{"compound": "amorphous Al80B20 oxynitride with 24% N", "method": "r2SCAN+rVV10", "remark": "a learned potential made the glass", "harmonic heat capacity (500 K) [J/(g K)]": 1.05, "harmonic heat capacity (600 K) [J/(g K)]": 1.11}
{"compound": "melt-quenched amorphous nickel-aluminum-niobium-tantalum (61 at.% Ni, 25 at.% Al, 9 at.% Nb and 5 at.% Ta)", "method": "r2SCAN", "remark": "a learned potential made the glass; some cells are partly ordered", "harmonic heat capacity (100 K) [J/(g K)]": 0.217, "harmonic heat capacity (150 K) [J/(g K)]": 0.296, "harmonic heat capacity (200 K) [J/(g K)]": 0.339, "harmonic heat capacity (250 K) [J/(g K)]": 0.363, "harmonic heat capacity (300 K) [J/(g K)]": 0.378, "harmonic heat capacity (400 K) [J/(g K)]": 0.394}
{"compound": "glassy Sn₂₁.₄Al₁₄.₃O₆₄.₃", "method": "r2SCAN+rVV10", "remark": "a learned potential made the glass", "harmonic heat capacity (100 K) [J/(g K)]": 0.160, "harmonic heat capacity (150 K) [J/(g K)]": 0.257, "harmonic heat capacity (200 K) [J/(g K)]": 0.338, "harmonic heat capacity (250 K) [J/(g K)]": 0.401, "harmonic heat capacity (300 K) [J/(g K)]": 0.449, "harmonic heat capacity (400 K) [J/(g K)]": 0.512}
{"compound": "amorphous Sb5Se61S34", "method": "r2SCAN+rVV10", "remark": "a learned potential made the glass", "harmonic heat capacity (500 K) [J/(g K)]": 0.372, "harmonic heat capacity (600 K) [J/(g K)]": 0.376}
{"compound": "glassy silicon-arsenic-tellurium-selenium (18 at.% Si, 19 at.% As, 18 at.% Te and 45 at.% Se)", "method": "r2SCAN+rVV10", "remark": "a learned potential made the glass", "harmonic heat capacity (100 K) [J/(g K)]": 0.207, "harmonic heat capacity (150 K) [J/(g K)]": 0.248, "harmonic heat capacity (200 K) [J/(g K)]": 0.272, "harmonic heat capacity (250 K) [J/(g K)]": 0.287, "harmonic heat capacity (300 K) [J/(g K)]": 0.296, "harmonic heat capacity (400 K) [J/(g K)]": 0.306}
{"compound": "glassy Si₃₅.₆Al₁.₉O₃₉.₄N₂₃.₁", "method": "r2SCAN+rVV10", "remark": "a learned potential made the glass", "harmonic heat capacity (500 K) [J/(g K)]": 0.966, "harmonic heat capacity (600 K) [J/(g K)]": 1.03}
{"compound": "glassy germanium-arsenic-sulfur (21 at.% Ge, 20 at.% As and 59 at.% S)", "method": "r2SCAN+rVV10", "remark": "a learned potential made the glass", "harmonic heat capacity (100 K) [J/(g K)]": 0.267, "harmonic heat capacity (150 K) [J/(g K)]": 0.350, "harmonic heat capacity (200 K) [J/(g K)]": 0.402, "harmonic heat capacity (250 K) [J/(g K)]": 0.433, "harmonic heat capacity (300 K) [J/(g K)]": 0.453, "harmonic heat capacity (400 K) [J/(g K)]": 0.475}
{"compound": "melt-quenched amorphous cobalt-iron-phosphorus (44 at.% Co, 36 at.% Fe and 20 at.% P)", "method": "r2SCAN", "remark": "a learned potential made the glass", "harmonic heat capacity (100 K) [J/(g K)]": 0.243, "harmonic heat capacity (150 K) [J/(g K)]": 0.334, "harmonic heat capacity (200 K) [J/(g K)]": 0.384, "harmonic heat capacity (250 K) [J/(g K)]": 0.413, "harmonic heat capacity (300 K) [J/(g K)]": 0.431, "harmonic heat capacity (400 K) [J/(g K)]": 0.450}
{"compound": "melt-quenched amorphous Sn-Si-Mg-O (cation ratio Sn:Si:Mg = 66:20:14)", "method": "r2SCAN+rVV10", "remark": "a learned potential made the glass", "harmonic heat capacity (500 K) [J/(g K)]": 0.528, "harmonic heat capacity (600 K) [J/(g K)]": 0.550}
{"compound": "amorphous Fe51Co34B15", "method": "r2SCAN", "remark": "a learned potential made the glass", "harmonic heat capacity (100 K) [J/(g K)]": 0.231, "harmonic heat capacity (150 K) [J/(g K)]": 0.326, "harmonic heat capacity (200 K) [J/(g K)]": 0.381, "harmonic heat capacity (250 K) [J/(g K)]": 0.414, "harmonic heat capacity (300 K) [J/(g K)]": 0.436, "harmonic heat capacity (400 K) [J/(g K)]": 0.461}
{"compound": "glassy Si₁₆.₁B₁₁.₆P₆.₅O₆₅.₈", "method": "r2SCAN+rVV10", "remark": "a learned potential made the glass", "harmonic heat capacity (100 K) [J/(g K)]": 0.286, "harmonic heat capacity (150 K) [J/(g K)]": 0.434, "harmonic heat capacity (200 K) [J/(g K)]": 0.562, "harmonic heat capacity (250 K) [J/(g K)]": 0.673, "harmonic heat capacity (300 K) [J/(g K)]": 0.768, "harmonic heat capacity (400 K) [J/(g K)]": 0.918}
{"compound": "glassy In₃₀.₅Mg₁₁.₉O₅₇.₆", "method": "r2SCAN+rVV10", "remark": "a learned potential made the glass", "harmonic heat capacity (100 K) [J/(g K)]": 0.176, "harmonic heat capacity (150 K) [J/(g K)]": 0.265, "harmonic heat capacity (200 K) [J/(g K)]": 0.333, "harmonic heat capacity (250 K) [J/(g K)]": 0.382, "harmonic heat capacity (300 K) [J/(g K)]": 0.416, "harmonic heat capacity (400 K) [J/(g K)]": 0.459}
{"compound": "melt-quenched amorphous zirconium-tungsten (61 at.% Zr and 39 at.% W)", "method": "r2SCAN", "remark": "a learned potential made the glass; some cells are partly ordered", "harmonic heat capacity (500 K) [J/(g K)]": 0.193, "harmonic heat capacity (600 K) [J/(g K)]": 0.194}
{"compound": "melt-quenched amorphous iron-boron-carbon (65 at.% Fe, 28 at.% B and 7 at.% C)", "method": "r2SCAN", "remark": "a learned potential made the glass", "harmonic heat capacity (100 K) [J/(g K)]": 0.228, "harmonic heat capacity (150 K) [J/(g K)]": 0.338, "harmonic heat capacity (200 K) [J/(g K)]": 0.413, "harmonic heat capacity (250 K) [J/(g K)]": 0.465, "harmonic heat capacity (300 K) [J/(g K)]": 0.501, "harmonic heat capacity (400 K) [J/(g K)]": 0.545}
{"compound": "amorphous In33Ga26Sn22Zn19 oxide", "method": "r2SCAN+rVV10", "remark": "a learned potential made the glass", "harmonic heat capacity (500 K) [J/(g K)]": 0.475, "harmonic heat capacity (600 K) [J/(g K)]": 0.490}
{"compound": "glassy indium-selenium (17 at.% In and 83 at.% Se)", "method": "r2SCAN+rVV10", "remark": "a learned potential made the glass", "harmonic heat capacity (500 K) [J/(g K)]": 0.289, "harmonic heat capacity (600 K) [J/(g K)]": 0.290}
{"compound": "melt-quenched amorphous cobalt-iron-boron (53 at.% Co, 21 at.% Fe and 26 at.% B)", "method": "r2SCAN", "remark": "a learned potential made the glass", "harmonic heat capacity (100 K) [J/(g K)]": 0.224, "harmonic heat capacity (150 K) [J/(g K)]": 0.326, "harmonic heat capacity (200 K) [J/(g K)]": 0.391, "harmonic heat capacity (250 K) [J/(g K)]": 0.432, "harmonic heat capacity (300 K) [J/(g K)]": 0.460, "harmonic heat capacity (400 K) [J/(g K)]": 0.493}
{"compound": "glassy Al₁₇.₂Zn₁₄.₆In₁₁.₂O₅₇.₁", "method": "r2SCAN+rVV10", "remark": "a learned potential made the glass", "harmonic heat capacity (500 K) [J/(g K)]": 0.608, "harmonic heat capacity (600 K) [J/(g K)]": 0.631}
{"compound": "melt-quenched amorphous cobalt-zirconium (83 at.% Co and 17 at.% Zr)", "method": "r2SCAN", "remark": "a learned potential made the glass", "harmonic heat capacity (100 K) [J/(g K)]": 0.227, "harmonic heat capacity (150 K) [J/(g K)]": 0.298, "harmonic heat capacity (200 K) [J/(g K)]": 0.332, "harmonic heat capacity (250 K) [J/(g K)]": 0.350, "harmonic heat capacity (300 K) [J/(g K)]": 0.361, "harmonic heat capacity (400 K) [J/(g K)]": 0.372}
{"compound": "glassy Al₂₉Ti₉.₂O₆₁.₈", "method": "r2SCAN+rVV10", "remark": "a learned potential made the glass", "harmonic heat capacity (500 K) [J/(g K)]": 0.951, "harmonic heat capacity (600 K) [J/(g K)]": 0.999}
{"compound": "melt-quenched amorphous iron-aluminum-boron (64 at.% Fe, 17 at.% Al and 19 at.% B)", "method": "r2SCAN", "remark": "a learned potential made the glass", "harmonic heat capacity (100 K) [J/(g K)]": 0.240, "harmonic heat capacity (150 K) [J/(g K)]": 0.354, "harmonic heat capacity (200 K) [J/(g K)]": 0.425, "harmonic heat capacity (250 K) [J/(g K)]": 0.470, "harmonic heat capacity (300 K) [J/(g K)]": 0.500, "harmonic heat capacity (400 K) [J/(g K)]": 0.534}
{"compound": "glassy Hf₁₂.₈Ta₇.₄Te₁₁.₉O₆₇.₉", "method": "r2SCAN+rVV10", "remark": "a learned potential made the glass", "harmonic heat capacity (500 K) [J/(g K)]": 0.357, "harmonic heat capacity (600 K) [J/(g K)]": 0.369}
{"compound": "melt-quenched amorphous iron-silicon-boron (79 at.% Fe, 9 at.% Si and 12 at.% B)", "method": "r2SCAN", "remark": "a learned potential made the glass", "harmonic heat capacity (100 K) [J/(g K)]": 0.236, "harmonic heat capacity (150 K) [J/(g K)]": 0.338, "harmonic heat capacity (200 K) [J/(g K)]": 0.397, "harmonic heat capacity (250 K) [J/(g K)]": 0.433, "harmonic heat capacity (300 K) [J/(g K)]": 0.455, "harmonic heat capacity (400 K) [J/(g K)]": 0.481}
{"compound": "glassy Al₂₁.₁Hf₁₆.₄Sc₄.₆O₃₀.₇N₂₇.₂", "method": "r2SCAN+rVV10", "remark": "a learned potential made the glass", "harmonic heat capacity (500 K) [J/(g K)]": 0.467, "harmonic heat capacity (600 K) [J/(g K)]": 0.488}